LDA predicts that Sc4PtZn (C2/m) has a crystal density of 6.349 g/cm^3, an average nearest-neighbor distance ⟨dNN⟩ of 2.772 Å, a lattice parameter a of 11.61 Å, a unit-cell parameter b of 3.231 Å, a unit cell dimension c of 6.389 Å and a conventional-cell β of 106.1 degrees.

PBE predicts that Pb3ZrNb2O9 (Pm) has a crystal density of 8.203 g/cm^3, an average nearest-neighbor distance ⟨dNN⟩ of 2.153 Å, a lattice parameter a of 5.901 Å, a unit-cell parameter b of 4.122 Å, a unit cell dimension c of 9.163 Å and a conventional-cell β of 108.7 degrees.

PBEsol gives HfCrNO (R3m) a crystal density of 10.60 g/cm^3, an average nearest-neighbor distance ⟨dNN⟩ of 2.077 Å, a lattice parameter a of 3.108 Å, a unit cell dimension c of 14.63 Å and an average nearest-neighbor distance at the 6-coordinate Cr site of 2.169 Å.

PBEsol gives Fe2CoCu (Cmcm) a crystal density of 8.803 g/cm^3 and an average nearest-neighbor distance ⟨dNN⟩ of 2.447 Å.

PBEsol predicts that CrMoO6 (P4/mmm) has a crystal density of 4.008 g/cm^3, an average nearest-neighbor distance ⟨dNN⟩ of 1.828 Å, a lattice parameter a of 3.707 Å, a unit cell dimension c of 7.354 Å and an average nearest-neighbor distance at the 6-coordinate Cr site of 1.830 Å.

PBE+D3(BJ) predicts that Bi3Te2Se (P-3m1) has a crystal density of 8.279 g/cm^3, an average nearest-neighbor distance ⟨dNN⟩ of 3.035 Å, a lattice parameter a of 4.357 Å, a unit cell dimension c of 23.45 Å and an average nearest-neighbor distance at the 3-coordinate Se site of 2.896 Å.

r2SCAN predicts that ThPb2 (P4/nmm) has a crystal density of 11.45 g/cm^3, an average nearest-neighbor distance ⟨dNN⟩ of 3.244 Å, a lattice parameter a of 4.614 Å, a unit cell dimension c of 8.806 Å and a first-shell ⟨d⟩ at the Pb site of 3.346 Å.

PBEsol predicts that Ta2TiN3 (P-6) has a crystal density of 11.47 g/cm^3, an average nearest-neighbor distance ⟨dNN⟩ of 2.059 Å, a lattice parameter a of 5.140 Å, a unit cell dimension c of 2.859 Å and an average nearest-neighbor distance at the 6-coordinate Ti site of 2.126 Å.

PBEsol predicts that In3GaN3Sb (Pm) has a crystal density of 6.355 g/cm^3, an average nearest-neighbor distance ⟨dNN⟩ of 2.151 Å, a lattice parameter a of 6.311 Å, a unit-cell parameter b of 3.415 Å, a unit cell dimension c of 7.047 Å and a conventional-cell β of 96.11 degrees.

PBEsol gives CaH2 (Fm-3m) a crystal density of 1.808 g/cm^3, an average nearest-neighbor distance ⟨dNN⟩ of 2.324 Å, a lattice parameter a of 5.368 Å and a min. NN distance for Ca of 2.324 Å. In the lab, CaH2 (Pnma) shows a density of 1.9 g/cm³ (298 K).

r²SCAN+D3(BJ) gives InBN2 (Pmm2) a crystal density of 4.741 g/cm^3, an average nearest-neighbor distance ⟨dNN⟩ of 1.616 Å, a lattice parameter a of 2.861 Å, a unit-cell parameter b of 6.840 Å, a unit cell dimension c of 11.00 Å and an average nearest-neighbor distance at the 3-coordinate In site of 2.003 Å.

PBE gives theta-Ni2Si (P63/mmc) a crystal density of 7.308 g/cm^3, an average nearest-neighbor distance ⟨dNN⟩ of 2.337 Å, a lattice parameter a of 3.913 Å, a unit cell dimension c of 4.986 Å and a first-shell ⟨d⟩ at the Ni site of 2.513 Å. In the lab, it shows a density of 7.91 g/cm³ (θ, hexagonal, high-temperature) and a = 3.797, c = 4.898 Å (NiAs type, high-temperature phase, above 1214 C).